First-principles data

ScMgZrZn (F$\bar{4}$3m)
functional: DFT (r2SCAN)
closest Mg–Zr contact distance: 2.97 Å
closest Sc–Mg contact distance: 2.97 Å
closest Sc–Zn contact distance: 2.97 Å

AgCuFeF$_{6}$ (C2/c)
functional: r2SCAN+U
closest Cu–F contact distance: 1.90 Å
closest Fe–F contact distance: 1.92 Å
closest Ag–F contact distance: 2.42 Å

Sr$_{3}$Fe$_{2}$O$_{8}$ (R$\bar{3}$m)
functional: r2SCAN+U
closest Fe–O contact distance: 1.70 Å
closest Sr–O contact distance: 2.41 Å

TaAgAu (P4/nmm)
functional: DFT (r2SCAN)
shortest Ag–Ag distance: 2.86 Å
shortest Au–Au distance: 2.86 Å
shortest Ta–Ta distance: 2.86 Å

Hf2Ga3Al (Cmmm)
functional: DFT (r2SCAN)
shortest Ga–Ga distance: 2.73 Å
closest Hf–Ga contact distance: 2.76 Å
closest Hf–Al contact distance: 2.84 Å

RbNpCl6 (P-31c)
functional: r2SCAN+U
closest Np–Cl contact distance: 2.53 Å
closest Rb–Cl contact distance: 3.37 Å

La$_{2}$ScIr$_{4}$Ge$_{3}$ (P$\bar{4}$m2)
functional: DFT (r2SCAN)
closest Ir–Ge contact distance: 2.49 Å
closest Sc–Ir contact distance: 2.65 Å
closest La–Ir contact distance: 3.20 Å

Ba$_{2}$Zn$_{2}$Al (C2/m)
functional: DFT (r2SCAN)
closest Zn–Al contact distance: 2.61 Å
closest Ba–Zn contact distance: 3.39 Å

La4Bi2AsSe (P2/m)
functional: r2SCAN+rVV10
closest La–As contact distance: 3.10 Å
closest La–Se contact distance: 3.14 Å
closest La–Bi contact distance: 3.24 Å

Ca$_{3}$Mg$_{2}$Ag$_{6}$ (Im$\bar{3}$m)
functional: DFT (r2SCAN)
closest Mg–Ag contact distance: 2.77 Å
closest Ca–Ag contact distance: 3.19 Å

SnH3F9 (Cc)
functional: r2SCAN+rVV10
closest H–F contact distance: 0.99 Å
shortest F–F distance: 1.40 Å
closest Sn–F contact distance: 1.89 Å

Zr$_{4}$TiZn (P4/mmm)
functional: DFT (r2SCAN)
closest Zr–Zn contact distance: 2.91 Å
closest Zr–Ti contact distance: 2.99 Å

MgZn4Al (Immm)
functional: DFT (r2SCAN)
shortest Zn–Zn distance: 2.48 Å
closest Zn–Al contact distance: 2.80 Å
closest Mg–Zn contact distance: 2.91 Å

ordered K$_{1.5}$Li$_{0.5}$PuS$_{3}$ (C2/m)
functional: r2SCAN+rVV10
closest Pu–S contact distance: 2.70 Å
closest Li–S contact distance: 2.79 Å
closest K–S contact distance: 3.12 Å

MgZn2-type YRu$_{2}$
functional: DFT (r2SCAN)
shortest Ru–Ru distance: 2.55 Å
closest Y–Ru contact distance: 3.08 Å

Hf$_{4}$MnIr$_{3}$ (I4/mmm)
functional: DFT (r2SCAN)
closest Hf–Ir contact distance: 2.74 Å
closest Hf–Mn contact distance: 2.79 Å